DFT results

Hf3Zr3CN5 (space group Pmm2) / SCAN / density of states within about 0.4 eV of the Fermi energy: 0.262 states/eV per atom
MgPt2Ga (space group P4/mmm) / r2SCAN+SOC / density of states within about 0.4 eV of the Fermi energy: 0.234 states/eV per atom
Pd2AuSe3 (space group P-3m1), Sb incorporated on the Au sublattice, site fraction 1/6 / GGA-PBEsol / density of states within about 0.4 eV of the Fermi energy: 0.289 states/eV per atom
BaIn4Ge2 (space group P42/mnm), As substituting for Ge, 1 in 8 / HSE06 / density of states within about 0.4 eV of the Fermi energy: 0.414 states/eV per atom